First-principles data

## orthorhombic CuLa3 (No. 62)
BEEF-vdW results
density of states within about 0.4 eV of the Fermi energy: 1.415 states/eV per atom

## wurtzite ZnSe, uniaxial strain ∥ [1-100]: -2.25%, transverse dimensions constant
HSE results
calculated min. direct gap: 2.389 eV
directional harmonic mean hole mass ⟨1/mh*⟩⁻¹: 0.370 m_0
strain energy: 3.825 meV atom⁻¹
uniaxial stress (tension positive): -2.374 GPa
lab value: unstrained ZnSe (wurtzite, P63mc): band gap 2.8 eV; unstrained ZnSe (zincblende, F-43m): hole mass 0.6 m_e (300 K)

## orthorhombic Pt3V2 (No. 71)
r²SCAN results
volume: 14 Å^3/atom

## trigonal Cd4SeTe3 (No. 156)
PBEsol+D3(BJ) results
calculated min. direct gap: 0.260 eV

## orthorhombic Al6NiRhCo4 (No. 44), uniaxial strain ∥ [001]: -1%
HSE12s results
density of states within about 0.4 eV of the Fermi energy: 0.291 states/eV per atom
spin polarization near the Fermi level: -22.05 %
maximum atom-resolved spin moment: 1.624 μ_B

## Fe2CrCSn (P4/mmm), -2% biaxial strain in the (001) plane
r²SCAN results
magnetic moment per atom: 1.2 μB/atom

## Hf2Sn2S7Se (P3m1)
HSE06+D3 results
volume: 23 Å^3/atom

## monoclinic AlCuTi2 (No. 11), uniaxial strain ∥ [100]: +2.4%
r²SCAN results
unit cell dimension a: 5.792 Å
b lattice parameter: 2.883 Å
c: 7.873 Å
D_calc: 5.044 g cm⁻³
mean distance to the closest neighbouring atom: 2.623 Å
minimum distance from Cu to its nearest neighbors: 2.507 Å